Calculated properties

Formula	Functional	Remark	Calculated lower sheet's gap [eV]	Calculated upper sheet's gap [eV]
bilayer with molybdenum trioxide on top of Bi2Te2Se	HSE06 with a spin-orbit shift	unreliable, as it has next to no gap	0.506	3.037
bilayer with BiITe on top of molybdenum diselenide	HSE06 with a spin-orbit shift	-	1.795	0.974
HfSe2 on PbI2	HSE06 with a spin-orbit shift	-	2.450	1.132
bilayer with hafnium trisulfide on top of bismuth oxyiodide	HSE06 with a spin-orbit shift	-	1.938	1.937
bilayer with bismuth tellurobromide on top of tin diselenide	HSE06 with a spin-orbit shift	-	1.452	1.226
bilayer with MoSi2N4 on top of Bi2Te2Se	HSE06 with a spin-orbit shift	-	0.506	2.396
bilayer with lead iodide on top of zirconium disulfide	HSE06 with a spin-orbit shift	-	1.981	2.450
In2Se3-tet on PbBi2Te4	HSE06 with a spin-orbit shift	-	0.449	1.504